Task: estimate the HISS result for a Ta interstitial in sapphire (Al2O3) (net spin 0 μB at charge +3 and 1 μB at charge +2, in a metastable form at charge +2) (remark: one charge is never the lowest (negative U); it has rearranged away from the named sites; from an extrapolated curve; such barriers missed their lab check, and real ones can be far lower).
Answer: classical capture barrier from the configuration-coordinate curves (electron capture at charge +3) 1.10 eV

Q: What does r2SCAN+rVV10 give for iron-doped wurtzite AlN (25% of cation sites) (stress-free, one quasi-random Al36Fe12N48 cell, single domain) (remark: not checked against measurements; the gap is narrow, which makes responses unsure; an electronic state is unsure)?
A: The piezoelectric constant e33 is 1.37 C/m², the piezoelectric constant e31 is -0.54 C/m², the piezoelectric constant e15 is -0.24 C/m² and the piezoelectric constant e31,f of a clamped film is -1.03 C/m².

Task: estimate the r²SCAN result for an O atom (bonded to 1 In, 1 Ga and 1 Zn; 2.47 Å from the defect) at an O vacancy holding two H (charge 0; as two H on metals; the missing O was bonded to 2 Ga and 1 Zn; nearest metals Zn at 1.7 Å, Ga at 1.9 Å, Ga at 2.1 Å, Ga at 3.1 Å and Zn at 3.3 Å) in amorphous In-Ga-Zn oxide (In:Ga:Zn = 1:2:1) (remark: such values missed their lab check; a learned potential made the glass).
Answer: quadrupole coupling C_Q of ¹⁷O 5.49 MHz and field-gradient asymmetry η 0.10

Q: What does rev-vdW-DF2 on r2SCAN+rVV10 geometries give for the reaction Na-O + H2 → Na-H + H-O of one molecule with one Na-O bond in Na2Si2O5 glass (at one 2.24 Å bond picked as typical, with the attacked Na bonded to 5 O, and the leaving O to 1 Si and 3 Na at angles of 86°, 116° and 120° to the bond) (remark: barely checked against measurements; a learned potential made the glass; other bonds change too; probably about 0.2 eV too low, to judge by coupled cluster on molecules; the search is unsure in glasses with a metal; the attacked bond doesn't fully break; includes a lasting rearrangement of the glass)?
A: The transition-state energy (relative to the free gas and the empty glass) is 1.77 eV.

Q: What does spin-polarized r2SCAN+rVV10 on geometries relaxed without spin give for an orthorhombic (Pca2_1) Hf0.5Zr0.5O2(001) ferroelectric capacitor with W(110) electrodes at zero bias (8 cation planes thick, ordered alloy, bcc W strained to fit the film, abrupt single-domain model, polarization counted from cubic fluorite, with Mo in place of all the outermost cations and 1 O added for each outermost cation at its top interface, at the bottom electrode) (remark: the same calculation in r2SCAN+rVV10 missed its lab check; sensitive to spin; includes any change in the interface's bonding)?
A: The change in the electron barrier on polarization switching (pointing away from the electrode minus toward it) is -0.46 eV.

Q: What does HSE give for a W-on-Al substitution in AlN (charge +2, spin 1/2, about Cs symmetry, nucleus: N with 1 W at 1.96 Å and 3 Al at 1.96 Å, 1.96 Å from the atom with the most spin)?
A: The principal ¹⁴N hyperfine value (smallest in size) is 4.18 MHz, the principal ¹⁴N hyperfine value (middle in size) is -5.64 MHz, the principal ¹⁴N hyperfine value (largest in size) is -5.99 MHz and the core-polarization part of the isotropic ¹⁴N hyperfine coupling is -1.86 MHz.

Task: estimate the HISS result for O-vacancy defect near the interface of an amorphous HfO2 film on amorphous In2O3 (0.6 Å into the amorphous In2O3 from interface 1) (remark: one site in one model; one charge is only metastable; the glass itself may hold the carrier; includes a wider rearrangement of the stack; a lower structure may be missing; the same calculation in HSE06 missed its lab check).
Answer: transition level above valence band of amorphous In2O3 (+2/0) 3.54 eV

Task: estimate the r²SCAN result for a Zn atom (bonded to 4 O; to 5 O without the defect; 2.31 Å from the defect) at an O vacancy holding one H (charge +1; as H on metal; the missing O was bonded to 1 Ga and 3 Zn; nearest metals Ga at 1.8 Å, Zn at 2.0 Å, Zn at 2.3 Å, Zn at 2.8 Å and Ga at 3.4 Å) in amorphous oxide with a metal composition of In:Ga:Zn = 1:3:6 (remark: not checked against measurements; a learned potential made the glass; without the cell's charged background, about 0.2 eV higher per unit of positive charge; with the core hole its sign may differ).
Answer: initial-state Zn 1s binding-energy shift (relative to its element's mean in the defect-free film) 0.26 eV and initial-state Zn 1s binding-energy shift (relative to the same atom without the defect) 0.65 eV

Q: What does HSE give for the complex formed by a C-on-O substitution and the O vacancy in beta-Ga2O3 (on the O site with 3 Ga neighbours at a mean 1.91 Å and the O site with 4 Ga neighbours at a mean 2.01 Å, net spin 1 μB at charge +1 and 0 μB at charge 0, in a metastable form at charge 0) (remark: one charge is never the lowest (negative U); the host also self-traps holes; such barriers missed their lab check, and real ones can be far lower)?
A: The classical capture barrier from the configuration-coordinate curves (hole capture at charge 0) is 0.80 eV and the Marcus capture barrier (hole capture at charge 0) is 1.14 eV.

Task: estimate the HSE06 ΔSCF on r2SCAN geometries result for the complex formed by a Ca-on-Hf substitution and a Sn-on-Hf substitution in m-HfO2 (charge -2, atom: Ca with 7 O at 2.21 to 2.43 Å, part of the defect) (remark: such values missed their lab check, which had only other elements).
Answer: core-level Ca 2p binding-energy shift (relative to Ca on Hf's site at charge -2) 0.11 eV

Q: What does DD-PBE0 on r2SCAN+rVV10 geometries give for a rutile TiO2 supercell (16 formula units) with 1 Zn and 2 Sb substituting for Ti atoms (lowest arrangement found, stress-free, space group P1) (remark: not checked against measurements; the rutile cell can't hold a distortion that may lower it; its symmetry isn't settled)?
A: The computed band gap is 3.17 eV.

Task: estimate the r²SCAN result for an O atom (bonded to 4 In; 2.66 Å from the defect) at an O vacancy with one H 2.5 Å away (charge -1; as H on metal; the missing O was bonded to 1 In and 3 Zn; the metals nearest to the vacant site are In at 1.6 Å, Zn at 1.8 Å, Zn at 1.8 Å, Zn at 2.1 Å and In at 3.4 Å) in amorphous InZnO_x (In/Zn = 1/2) (remark: not checked against measurements; a learned potential made the glass; it may ionize in a larger cell; metals trap two of the electrons, and in HSE06 such forms are almost never as stable as charge +1; without the cell's charged background, about 0.2 eV higher per unit of positive charge; with the core hole its sign may differ).
Answer: initial-state O 1s binding-energy shift (relative to its element's mean in the defect-free film) -0.07 eV and initial-state O 1s binding-energy shift (relative to the same atom without the defect) -0.29 eV

Q: What does HSE give for the complex formed by Sn at a substitutional site and a single vacancy in diamond (C) (charge -1, spin 1/2, about C2h symmetry, nucleus: C with 4 C at 1.52 to 1.55 Å, 2.41 Å from the atom with the most spin, mean of 4 alike)?
A: The principal ¹³C hyperfine value (smallest in size) is 5.28 MHz, the principal ¹³C hyperfine value (middle in size) is 5.40 MHz, the principal ¹³C hyperfine value (largest in size) is 10.2 MHz and the core-polarization part of the isotropic ¹³C hyperfine coupling is -1.47 MHz.

Q: What does RPBE on r2SCAN geometries give for Na in solid solution in W2C in #162 (rich limits set by the pure elements or spontaneous vacancies, ignoring other compounds) (remark: the same calculation in r2SCAN missed its lab check)?
A: The equilibrium activation energy of diffusion by W vacancies, from its most stable site (W-rich) is 4.49 eV and the equilibrium activation energy of diffusion by W vacancies, from its most stable site (C-rich) is 4.44 eV.

Task: estimate the HSE result for H_i in a-In-Al-Zn-O (In:Al:Zn = 3:1:2) (154-atom sample no. 2, Fermi level at the conduction band minimum, against ½H2) (remark: a learned potential made the glass; the activation energy is too high, to judge by measurements on In-Ga-Zn oxides).
Answer: lowest formation energy plus long-range migration barrier (charge +1) 0.22 eV

Q: What does r2SCAN+rVV10 give for an I atom (in H2ISi; bonded to Si; accepting an H bond from O) of reacted SiH2I2 (split into H2ISi (on Ge) and I (on Si)) on Si0.5Ge0.5(100), with OH on each dimer's Si and H on its Ge, on alternate sides of the row (coverage 0.82 per nm²) (remark: one random arrangement of the alloy; other products may be lower)?
A: The bond length I-Si is 2.48 Å, the hydrogen-bond length from H to its acceptor (accepted from O) is 2.67 Å and the height above the adsorbate-free surface's top heavy atom is 2.0 Å.

Task: estimate the r²SCAN result for an O atom (bonded to 1 In and 3 Ga; 2.56 Å from the defect) at interstitial H (charge -1; as H on metal; nearest metals Ga at 1.7 Å, In at 1.9 Å, Ga at 3.0 Å, Ga at 3.3 Å and In at 3.3 Å) in amorphous InGaO_x (In/Ga = 1/2) (remark: such values missed their lab check; a learned potential made the glass; usually not the lowest form at this charge).
Answer: quadrupole coupling C_Q of ¹⁷O 1.28 MHz and field-gradient asymmetry η 0.87

Q: What does ωB97M-V/C-PCM//B3LYP-D4 give for Si-N bond breaking by HF2⁻(aq) in SiCN modeled as a SiF3-N(CH3)2 cluster (3 further explicit waters, etchant at 1 mol/L, associative path) (remark: this method missed its lab check; ωB97M-V's Si-N barriers are far below those from measured etch rates)?
A: The Gibbs energy barrier at 25 °C (largest rise from the reactants or any minimum reached first) is 50.8 kJ/mol and the log10 of the Eyring rate per bond in s⁻¹ (25 °C, 1 mol/L of etchant) is 3.9.

Task: estimate the detailed balance with unit sticking on optB88-vdW//rev-vdW-DF2 result for CH3 adsorbed on Al/Cu-terminated θ-CuAl2(101) (remark: the same calculation in rev-vdW-DF2 missed its lab check on binding energies).
Answer: log10 of the desorption rate constant in s⁻¹ (200 °C) -6.4, log10 of the desorption rate constant in s⁻¹ (300 °C) -2.6 and log10 of the desorption rate constant in s⁻¹ (400 °C) 0.0

Q: What does r²SCAN give for the complex formed by a C-on-Si antisite and a C-on-Si antisite in zinc-blende SiC (3C polytype, charge +2, Cs symmetry, local vibrational mode: the 3rd highest of 6) (remark: the structure may be metastable in r2SCAN; may lie within the host's longitudinal optical band)?
A: The isotope shift of the harmonic wavenumber (¹³C in place of ¹²C at both of the defect's C) is -20.0 cm-1.

Q: What does RPBE//rev-vdW-DF2 give for adsorbed Ni(CO)2 on Si-terminated NiSi2(111) carrying 15.6 pre-adsorbed Ni per nm² (1.15 nm² cell) (remark: the same calculation in rev-vdW-DF2 missed its lab check on clean surfaces)?
A: The formation energy (against Ni(s), CH4(g), H2O(g) and H2(g)) is 3.02 eV and the change in adsorption energy from the clean surface (positive if weaker) is -0.39 eV.

Q: What does rev-vdW-DF2 give for SiMe3Cl adsorbed on TiN(111), with a full layer of F in the places of the next N (coverage 1.08 per nm², intact) (remark: not checked against measurements; an idealized termination; at best metastable, as a reacted form is lower in r2SCAN+rVV10)?
A: The adsorption energy (negative if bound) is -0.30 eV.

Q: What does GGA-PBEsol give for Sn interstitial migration in cubic Sc2O3 in #206 (path: the lowest for long-range travel, charge +4) (remark: not checked against measurements)?
A: The migration barrier is 2.29 eV.

Task: estimate the optB88-vdW on rev-vdW-DF2 geometries result for an ordered monolayer of the amine C12H27N (R-NH2 → RNH2*, R = dodecyl) on adsorbate-free ZrN(100) (3.82 molecules per nm², 2 per cell) (remark: not checked against measurements; noisy by about 0.05 eV).
Answer: work function of the uncoated surface 2.70 eV

Q: What does binary-encounter-Bethe (BEB) theory on G0W0 levels//ωB97X-D3(BJ) give for gaseous Mo(Me-amd) (name: (N,N'-dimethylacetamidinato)molybdenum) (remark: not checked against measurements)?
A: The total electron-impact ionization cross section at 8 eV is 0.827 Å², the total electron-impact ionization cross section at 10 eV is 2.35 Å², the total electron-impact ionization cross section at 12 eV is 4.00 Å², the total electron-impact ionization cross section at 15 eV is 6.67 Å², the total electron-impact ionization cross section at 20 eV is 11.6 Å² and the total electron-impact ionization cross section at 30 eV is 18.0 Å².

Task: estimate the harmonic transition-state theory on RPBE//rev-vdW-DF2 result for SiH4_ads + Cl_ads → SiH3_ads + HCl_ads on the Si-terminated C54-TiSi2(111) surface pre-covered by 10.3 chlorine atoms per square nanometre (1.36 nm² cell) (remark: the surface itself rearranges; the layer rearranges into a lower form than its reference; the layer has a lower arrangement that the search missed; the layer rearranges into a higher form than its reference, and a lower one may exist; may include a further rebuilding of the surface; a lower path may have been missed; only an estimate, as no saddle converged).
Answer: log10 of the forward rate constant in s⁻¹ (200 °C, per site at unit coverages) -17.0, log10 of the forward rate constant in s⁻¹ (300 °C, per site at unit coverages) -12.2 and log10 of the forward rate constant in s⁻¹ (400 °C, per site at unit coverages) -8.9

Q: What does r2SCAN ΔSCF on r2SCAN+rVV10 geometries give for a C atom (bonded to H and 2 C; one of 4 alike) of intact adsorbed benzene on p(2×2) asymmetric-dimer reconstruction of clean Ge(100) (coverage 0.78 per nm²)?
A: The core-level C 1s binding energy (from the vacuum level of the adsorbate-free surface, calibrated to one measured line) is 288.78 eV.

Q: What does RPBE//rev-vdW-DF2 give for Si3H8* → SiH3SiHSiH3* + H* on the Si-terminated Mo3Si(110) surface with 3.0 CO/nm² preadsorbed (1.35 nm² cell) (remark: not checked against measurements; it may split as it lands; an adsorbate has partly split)?
A: The reaction energy (each species adsorbed separately) is -0.34 eV.

Task: estimate the LAK on r2SCAN geometries result for an In atom (bonded to 5 O at 2.05 to 2.25 Å) in amorphous In-Zn oxide (In:Zn = 2:1) (defect-free, quenched sample 6) (remark: such values missed their lab check, which had only other elements; a learned potential made the glass).
Answer: quadrupole coupling C_Q of ¹¹⁵In -197 MHz

Task: estimate the ωB97M-V/SMD//B3LYP-D4 result for the splitting of the Si–Si linkage in Si(SiH3)2(OH)-SiH3 (a molecular model of silicon) by the combined action of two HF in water (3 further explicit waters, etchant at 1 mol/L, its parts already together, associative path) (remark: this method missed its lab check).
Answer: Gibbs energy of the reactant complex relative to the separated reactants (25 °C) 29.3 kJ/mol

Task: estimate the LAK on r2SCAN geometries result for an O atom (bonded to 2 In, 1 Ga and 1 Zn; 3.71 Å from the defect) at an O vacancy with one H 2.3 Å away (charge -1; as H on metal; the missing O was bonded to 3 In and 1 Ga; the metals nearest to the vacant site are Ga at 1.8 Å, In at 2.1 Å, In at 2.3 Å, In at 2.7 Å and Zn at 3.0 Å) in amorphous oxide with a metal composition of In:Ga:Zn = 3:1:2 (remark: such values missed their lab check; a learned potential made the glass; the structure isn't a minimum in HSE06; it may ionize in a larger cell; metals trap two of the electrons, and in HSE06 such forms are almost never as stable as charge +1).
Answer: quadrupole coupling C_Q of ¹⁷O -3.05 MHz

Q: What does RPBE on r2SCAN geometries give for a Hf-on-Nb substitution in NbSi2 in #180 (remark: not checked against measurements)?
A: The solution energy (against bulk Hf and bulk Nb) is 0.23 eV.